DFT results

| Formula | Space group | Theory | Remark | Result |
|---|---|---|---|---|
| NaBa₄CuO₁₀C₂ | I4̄2m, No. 121 | r2SCAN | - | Na-projected mean phonon frequency 249 1/cm; Ba-projected mean phonon frequency 103 1/cm; Cu-projected mean phonon frequency 285 1/cm; C-projected mean phonon frequency 994 1/cm; O-projected mean phonon frequency 427 1/cm |
| MgCrN2 | P63/mmc | r2SCAN | without LO-TO splitting | ω_max(Γ) 807 1/cm |